- Ti_3/ZnO(10-10) (wurtzite, bare surface), lowest-energy configuration found, surface reaction allowed: r²SCAN+rVV10 (remark: may include a change of the surface itself; an atom lies within the surface; it reacts with the surface, and a lower structure may well be missing) shortest Ti-Ti distance in the cluster 3.25 angstrom, Σm_Hirshfeld over the cluster atoms (spin only) 0.0 μ_B, cluster–substrate binding energy excluding the relaxation of the detached cluster (positive = bound) 19.95 eV